Calculations on H interstitial near the amorphous Al2O3/amorphous InGaZn4O7 interface (2.2 Å inside a-InGaZn4O7 from interface 1, coordinated by 1 O (q = +1) or 2 Ga (q = -1)) with HSE06 (remark: one site in one model) yield an integrated spin density in charge state -1 of 0.00 Bohr magnetons, a nearest-neighbor distance of the H atom, to Ga, charge state -1 of 1.67 angstrom and an intrinsic atomic orbital (IAO) partial charge of H in charge state -1 of -0.23 e.
Calculations on defect complex of an oxygen vacancy and an added chlorine atom near the a-Al2O3/a-InGaZnO4 heterointerface (in the amorphous InGaZnO4, 6.4 Å away from interface 1) with HSE06 (remark: one site in one model) yield an integrated spin density in charge state +3 of 0.00 Bohr magnetons, a nearest-neighbor distance of the Cl atom, to O, charge state +3 of 1.656 angstrom and an intrinsic atomic orbital (IAO) partial charge of Cl in charge state +3 of 0.31 e.
With HSE06, we obtain for Al-for-Ga substitution with extra F near the interface of a-SiO2 capping a-InGaZnO4 (model 2) (in the amorphous InGaZnO4, 4.1 Å away from interface 1) (remark: one site in one model) an integrated spin density in charge state +1 of 0.00 Bohr magnetons.
With HSE06, we obtain for a Ge dangling bond (backed by three Ge) near the interface of GeO2 on Ge(001) (model 2) (0.0 Å into the Ge from interface 2) (remark: one site in one model) an integrated spin density in charge state -1 of 0.00 Bohr magnetons, a length of the shortest bond formed by the Ge atom, with Ge, in the -1 charge state of 2.546 angstrom and an intrinsic atomic orbital (IAO) partial charge of Ge in charge state -1 of -0.08 e.
With HSE06, we obtain for Nb on W's site in free-standing monolayer 2H-WTe2 (remark: such sites, shapes and spins missed their lab check) a total spin magnetization for charge state +1 of 0.0 Bohr magnetons, a shortest Nb–Te interatomic distance at charge +1 of 2.74 angstrom, a Bader charge on Nb (q = +1) of 1.19 e, a total spin magnetization for charge state 0 of 1 Bohr magnetons, a shortest Nb–Te interatomic distance at charge 0 of 2.74 angstrom and a Bader charge on Nb (q = 0) of 1.19 e.
With HSE06, we obtain for gallium substituting for hafnium near the interface of amorphous HfO2 on amorphous InGaZn4O7 (layer: amorphous HfO2, distance from interface 1: 0.7 Å, bonded atoms: 5 O) (remark: one site in one model) an integrated spin density in charge state 0 of 1 Bohr magnetons, a nearest-neighbor distance of the Ga atom, to O, charge state 0 of 1.864 angstrom, an intrinsic atomic orbital (IAO) partial charge of Ga in charge state 0 of 1.01 e and a largest Hirshfeld atomic magnetic moment, on O, in charge state 0 of 0.51 Bohr magnetons.
With HSE06, we obtain for a Ga dangling bond (backed by three N) with added Cl near the interface of Al2SiO5 on GaN(0001) (0.8 Å deep in GaN, interface 1, Ga-face (0001) GaN/Al2SiO5) (remark: one site in one model; the passivant also bonds to other atoms) an integrated spin density in charge state 0 of 0.00 Bohr magnetons, a nearest-neighbor distance of the Cl atom, to Ga, charge state 0 of 2.189 angstrom and an intrinsic atomic orbital (IAO) partial charge of Cl in charge state 0 of -0.17 e.
With r2SCAN+rVV10, we obtain for isolated Y atom on defective free-standing ML 1T-SnS2 (one V_S, upper S sublayer) (adatom arriving from the upper side, at its relaxed position) (remark: the spin state depends on the k-mesh) a total spin moment of the cell of 1 Bohr magnetons.
Calculations on interstitial C near SiO2 on the (0001) and (000-1) faces of 4H-SiC (1.0 Å into the amorphous SiO2 from interface 1, the Si face, (0001), of 4H-SiC against SiO2, bonded to 1 H + 1 O + 1 Si at charge +2, bonded to 1 O + 3 Si at charge -2) with HSE06 (remark: one site in one model) yield an integrated spin density in charge state -1 of 1 Bohr magnetons, a nearest-neighbor distance of the C atom, to O, charge state -1 of 1.346 angstrom, an intrinsic atomic orbital (IAO) partial charge of C in charge state -1 of -0.46 e and a largest Hirshfeld atomic magnetic moment, on C, in charge state -1 of 0.50 Bohr magnetons.
Calculations on H_i near the m-ZrO2(001)/a-SiO2 interface (0.9 Å inside a-SiO2 from interface 1, coordinated by 1 O (q = +1) or 1 Si (q = -1)) with HSE06 (remark: one site in one model; its depth differs with its charge) yield an integrated spin density in charge state +1 of 0.00 Bohr magnetons, a nearest-neighbor distance of the H atom, to O, charge state +1 of 0.963 angstrom and an intrinsic atomic orbital (IAO) partial charge of H in charge state +1 of 0.41 e.
Calculations on an extra Ca atom in hydrogenated amorphous silicon carbide (SiC:H) with 42% H (charge 0, mean over cells) with r2SCAN (remark: the glass is a bond-switching model) yield a total magnetization at the diffusion saddle point of 0 Bohr magnetons, a first-neighbor distance of Ca at the saddle point for migration of 2.03 angstrom and a strain energy of the glass at the transition state of migration of 4.47 eV.
With HSE06, we obtain for Ga substituting for In, with H added, near the a-HfO2/a-In2O3 interface (in the amorphous In2O3, 3.1 Å away from interface 1) (remark: one site in one model) an integrated spin density in charge state +1 of 0.00 Bohr magnetons.
Calculations on a Si dangling bond (backed by two Si and one O) near the interface of HfO2/nitrided SiO2 on Si(001) (0.4 Å into the Si from interface 4, the lower (001) face of Si against SiO2) with HSE06 (remark: one site in one model) yield an integrated spin density in charge state -1 of 0.00 Bohr magnetons, a nearest-neighbor distance of the Si atom, to O, charge state -1 of 1.712 angstrom and an intrinsic atomic orbital (IAO) partial charge of Si in charge state -1 of 0.23 e.
With r2SCAN, we obtain for Ga interstitial in a-Si2N2O (total cell charge 0, mean over cells of the lowest-energy site) (remark: a learned potential made the glass; the guest binds to a flaw of the glass in some cells; an electronic state is unsure) a total spin moment of the cell of 1 Bohr magnetons.
Calculations on V_Si near the fully strained Si0.75Ge0.25/Si(001) heterointerface (0.7 Å into the Si from interface 1, at a site bonded to 4 Si) with HSE06 (remark: one site in one model) yield an integrated spin density in charge state -2 of 0.00 Bohr magnetons and a minimum silicon–silicon separation across the vacancy in the -2 charge state of 2.57 angstrom.
With HSE06, we obtain for Zn on Sn's site in free-standing monolayer SnSe (puckered) (remark: such sites, shapes and spins missed their lab check) a total spin magnetization for charge state -1 of 1 Bohr magnetons, a shortest Zn–Se interatomic distance at charge -1 of 2.46 angstrom, a Bader charge on Zn (q = -1) of 0.82 e, a total spin magnetization for charge state -2 of 0.0 Bohr magnetons, a shortest Zn–Se interatomic distance at charge -2 of 2.43 angstrom and a Bader charge on Zn (q = -2) of 0.82 e.
With HSE06, we obtain for in-plane Cl_Se + V_Se pair in a suspended 2H-WSe2 monolayer (remark: such sites, shapes and spins missed their lab check) a total spin magnetization for charge state -1 of 0.0 Bohr magnetons, a shortest Cl–W interatomic distance at charge -1 of 2.50 angstrom and a Bader charge on Cl (q = -1) of -0.61 e.
With HSE06, we obtain for interstitial H near the interface of amorphous Al2O3 on amorphous SiO2 (1.5 Å into the amorphous SiO2 from interface 2, bonded to 1 O at charge +1, bonded to 1 Al at charge -1) (remark: one site in one model) an integrated spin density in charge state -1 of 0.00 Bohr magnetons, a nearest-neighbor distance of the H atom, to Al, charge state -1 of 1.565 angstrom and an intrinsic atomic orbital (IAO) partial charge of H in charge state -1 of -0.24 e.
With HSE06, we obtain for Ge_Sn substitutional impurity in free-standing monolayer SnS with a puckered honeycomb lattice (remark: such sites, shapes and spins missed their lab check) a total spin magnetization for charge state +2 of 0.0 Bohr magnetons, a shortest Ge–S interatomic distance at charge +2 of 2.21 angstrom, a Bader charge on Ge (q = +2) of 1.47 e, a total spin magnetization for charge state +1 of 1 Bohr magnetons, a shortest Ge–S interatomic distance at charge +1 of 2.25 angstrom and a Bader charge on Ge (q = +1) of 1.11 e.
With HSE06, we obtain for interstitial H near the interface of amorphous HfO2 on amorphous InGa3Zn2O8 (1.4 Å into the amorphous InGa3Zn2O8 from interface 1, bonded to 1 O at charge +1, bonded to 1 In + 1 Zn at charge -1) (remark: one site in one model) an integrated spin density in charge state +1 of 0.00 Bohr magnetons, a nearest-neighbor distance of the H atom, to O, charge state +1 of 0.971 angstrom and an intrinsic atomic orbital (IAO) partial charge of H in charge state +1 of 0.37 e.
With HSE06, we obtain for interstitial H near the pseudomorphic Al0.25Ga0.75N/GaN(0001) interface (0.1 Å into the Al0.25Ga0.75N from interface 2, the N face, (000-1), of GaN against Al0.25Ga0.75N, bonded to 1 Ga + 1 N at charge +1, bonded to 1 Al + 2 Ga at charge -1) (remark: one site in one model; its depth differs with its charge) an integrated spin density in charge state +1 of 0.00 Bohr magnetons, a nearest-neighbor distance of the H atom, to N, charge state +1 of 1.006 angstrom and an intrinsic atomic orbital (IAO) partial charge of H in charge state +1 of 0.24 e.
Calculations on a Si dangling bond (backed by three Si) near the interface of SiO2 on Si(001) (model 3) (0.9 Å into the Si from interface 2) with HSE06 (remark: one site in one model) yield an integrated spin density in charge state -1 of 0.00 Bohr magnetons, a length of the shortest bond formed by the Si atom, with Si, in the -1 charge state of 2.379 angstrom and an intrinsic atomic orbital (IAO) partial charge of Si in charge state -1 of -0.29 e.
With r2SCAN+rVV10, we obtain for one Ar atom on free-standing graphene with a divacancy whose 4 rim atoms are replaced by N (in the physisorbed state) a M_tot (spin) of 0.00 Bohr magnetons.
With HSE06, we obtain for an O vacancy near the interface of monoclinic HfO2(001) on amorphous SiO2 (0.5 Å into the monoclinic HfO2 from interface 2, at a site bonded to 2 Hf + 1 Si) (remark: one site in one model) an integrated spin density in charge state -1 of 1 Bohr magnetons, a d_min(Si-Hf) across the vacancy, q = -1 of 2.75 angstrom and a largest Hirshfeld atomic magnetic moment, on Hf, in charge state -1 of 0.42 Bohr magnetons.
With HSE06, we obtain for V_O near the SiO2/GaN interface on the polar faces of GaN (0.7 Å from the Ga-face GaN (0001) interface (interface 1) into the amorphous SiO2, bonded to 2 Ga + 1 Si) (remark: one site in one model) an integrated spin density in charge state -1 of 1 Bohr magnetons, a d_min(Si-Ga) across the vacancy, q = -1 of 2.48 angstrom and a largest Hirshfeld atomic magnetic moment, on Ga, in charge state -1 of 0.51 Bohr magnetons.
Calculations on Mo-site Re paired with a neighbouring Te vacancy in free-standing ML 2H-MoTe2 with HSE06 (remark: such sites, shapes and spins missed their lab check) yield a total spin magnetization for charge state +1 of 0.0 Bohr magnetons, a shortest Re–Te interatomic distance at charge +1 of 2.64 angstrom, a Bader charge on Re (q = +1) of 0.00 e, a shortest Re–Te interatomic distance at charge 0 of 2.63 angstrom, a Bader charge on Re (q = 0) of 0.06 e and a shortest Re–Te interatomic distance at charge -1 of 2.65 angstrom.
With HSE06-D3(BJ) on r2SCAN+rVV10 geometries, we obtain for Br/graphene (single atom, free-standing sheet, C₆-ring vacancy with its 6 edge atoms replaced by O) (at the penetration transition state) a M_tot (spin) of 1 Bohr magnetons.
With HSE06, we obtain for an O vacancy in the near-interface region of a SiO2/Si3N4 heterostructure (layer: amorphous Si3N4, distance from interface 2: 0.4 Å, bonded atoms: 2 Si) (remark: one site in one model) an integrated spin density in charge state +2 of 0.00 Bohr magnetons and a minimum silicon–silicon separation across the vacancy in the +2 charge state of 4.87 angstrom.
With HSE06, we obtain for an O vacancy near the interface of SiO2 on Si0.75Ge0.25(110) strained to Si (2.6 Å into the amorphous SiO2 from interface 2, at a site bonded to 2 Si) (remark: one site in one model) an integrated spin density in charge state +2 of 0.00 Bohr magnetons and a minimum silicon–silicon separation across the vacancy in the +2 charge state of 5.00 angstrom.
With HSE06, we obtain for C_S in free-standing monolayer GaS (remark: such sites, shapes and spins missed their lab check) a total spin magnetization for charge state 0 of 0.0 Bohr magnetons, a shortest C–Ga interatomic distance at charge 0 of 1.90 angstrom, a Bader charge on C (q = 0) of -1.51 e, a total spin magnetization for charge state -1 of 1 Bohr magnetons, a shortest C–Ga interatomic distance at charge -1 of 1.95 angstrom and a Bader charge on C (q = -1) of -1.25 e.
Calculations on Bi atom adsorbed on the surface of a freestanding 1T-HfSe2 monolayer with HSE06 (remark: such sites, shapes and spins missed their lab check) yield a total spin magnetization for charge state -1 of 0.0 Bohr magnetons, a shortest Bi–Se interatomic distance at charge -1 of 2.75 angstrom, a z(Bi) − z(outer atomic plane), charge state q = -1 of 1.27 angstrom and a Bader charge on Bi (q = -1) of 0.11 e.
Calculations on Re substitutional at the Zr site of freestanding single-layer 1T-ZrSe2 with HSE06 (remark: such sites, shapes and spins missed their lab check) yield a total spin magnetization for charge state 0 of 3 Bohr magnetons, a shortest Re–Se interatomic distance at charge 0 of 2.58 angstrom, a Bader charge on Re (q = 0) of 1.08 e, a total spin magnetization for charge state -1 of 2 Bohr magnetons, a shortest Re–Se interatomic distance at charge -1 of 2.58 angstrom and a Bader charge on Re (q = -1) of 0.90 e.